DFT results

r²SCAN predicts that inverse Heusler Mn2RhGa has a position of the reflectivity dip of 550 nm and a reflectance at the dip of 42 %.